{"compound": "single-layer α-In₂Se₃", "system": "at +1% biaxial strain, uniform polarization reversal at fixed lattice, at the transition state", "method": "r²SCAN+rVV10", "remark": "not checked against measurements", "d_min(In–Se) for In with CN = 4 [Å]": 2.55, "max d(In-Se) for CN(In) = 4 [Å]": 2.67, "d_min(In–Se) for In with CN = 6 [Å]": 2.64, "max d(In-Se) for CN(In) = 6 [Å]": 3.21}